Computed values

With DFT (r2SCAN), we obtain for an interstitial Cl atom in monoclinic Al13Co4 (space group C2/m, No. 12) an Eb of one added Cl atom of -2.29 eV, a ΔV_rel(Cl_i) of 18.1 Å³ and a total magnetic moment of the cell with one extra Cl atom relative to the pristine cell of 0.00 Bohr magnetons.
With r2SCAN+rVV10, we obtain for Ca3Ni3Zn (space group Cmcm) a modulus of elasticity in shear of 29 GPa and an elastic modulus (E) of 76 GPa.
Calculations on Sc6Ni24Ge12B (space group P2/m) (no spin) with DFT (r2SCAN) yield an E_form of -0.46 eV/atom.
Calculations on Ga4SnO8 (space group C2/m) with hybrid DFT (HSE06) yield a net magnetic moment μ of 0.00 μ_B/atom.
Calculations on FeAlSi (iron aluminum silicide) (space group Cmcm, No. 63) (without spin polarization) with DFT (r2SCAN) yield a theoretical band gap Eg of 0.00 eV.
Calculations on BaPb2Br6 (barium lead bromide) (space group P-31m, No. 162) with r2SCAN+rVV10 yield an E_form of -1.48 eV/atom.
With hybrid DFT (HSE06), we obtain for Sr3Al2O6 (space group R-3m) a theoretical lowest direct bandgap of 4.95 eV, a theoretical SOC-corrected band gap of 4.93 eV, a mass density of 4.06 g/cm3 and a decomposition energy ΔEd (compound minus competing phases) of 29 meV/atom. Experiment gives Sr3Al2O6 (Pa-3) a band gap of 6.3 eV.
With DFT (r2SCAN), we obtain for Mn3FeGa2 intermetallic (space group Cm, No. 8) an E_form of -0.13 eV/atom.
Calculations on GaAgTeS (space group Cc, No. 9) with DD-RSH-CAM with spin-orbit coupling yield a theoretical band gap Eg of 1.89 eV.
Calculations on ZnMnTi2O6 (zinc manganese titanium oxide) (space group R3, No. 146) with r2SCAN+U yield a mass density of 4.88 g/cm3 and a decomposition energy ΔEd (compound minus competing phases) of 9 meV/atom.
Calculations on K2NiF4-type distrontium ruthenate with DFT (PBEsol) yield a mass density of 6.07 g/cm3, a decomposition energy ΔEd (compound minus competing phases) of -26 meV/atom and a DOS at EF of 0.49 per eV per atom. As measured, it has a density of 5.911 g/cm³ (K2NiF4 type).
With r2SCAN+U, we obtain for MnLiSi2O6 (space group C2/c, No. 15) an E_form of -2.74 eV/atom.
With DFT (r2SCAN), we obtain for LiCaNi2Ge2 (lithium calcium nickel germanide) (space group P-3m1, No. 164) an E_form of -0.53 eV/atom.
With hybrid DFT (HSE06), we obtain for MgTe (space group Fm-3m) a theoretical band gap Eg of 1.08 eV. In experiments on MgTe (zincblende, F-43m), the band gap is 3.4 eV (direct, low temperature).
Calculations on the (0 1 2) face of Cs2AgTaS4 (cesium silver tantalum sulfide) (space group Fddd, No. 70) with DFT (r2SCAN) yield an E_surf of 0.18 J m⁻².
With hybrid DFT (HSE06), we obtain for LiAg7Al8O16 (space group P-6m2) an average volume per atom of 10.9 Å³ per atom.